First-principles data

Task: estimate the DD-RSH-CAM result for the O interstitial (O_i) in Mg3CdTe4 (space group P-43m) (alloy with ordered site occupancies).
Answer: distance from the O atom to its nearest neighbour, Te (charge +1) 1.92 Å, distance from the O atom to its nearest neighbour, Mg (charge 0) 1.92 Å and distance from the O atom to its nearest neighbour, Mg (charge -2) 1.92 Å